First-principles data

When HgPbS2 in P-4m2 (at 1 GPa) is calculated with rVV10, the mean atomic volume is 31.1 A^3/atom.
When intermetallic VPt5 in No. 123 is calculated with WC (remark: doubtful: it includes the strain energy of another functional's geometry), the E_form is -0.27 eV per atom.
When Na2YKI5Br in No. 1 is calculated with r2SCAN, the mean atomic volume is 41.3 A^3/atom.
When GeSi7 in No. 8 is calculated with PBEsol (remark: without LO-TO splitting), the maximum zone-center phonon frequency (no LO-TO splitting) is 501 cm⁻¹.
We ran HSE06 on LaCuAl3 in Fmm2 and found that its electronic density of states near the Fermi level (within about 0.4 eV) is 0.243 states/eV per atom and its maximum zone-centre phonon frequency ω_max of the modelled cell is 331.8 cm⁻¹.
When RuO4 (ruthenium tetroxide) in No. 15 (pressure: 6 GPa) is calculated with r2SCAN+D3(BJ) (remark: without LO-TO splitting), the maximum zone-center phonon frequency (no LO-TO splitting) is 1002 cm⁻¹.
We ran TM on Ca3GaO (calcium gallium oxide) in No. 221 (-0.8% biaxial strain parallel to (001)) and found that its calculated band gap E_g is 0.00 eV.
When intermetallic PtAg3 in No. 221 (uniaxially strained by +3% along [111]) is calculated with PET-OMAD-S (machine-learned potential), the frequency of the lowest Γ-point optical mode (negative values denote imaginary frequencies) is 108.5 cm⁻¹.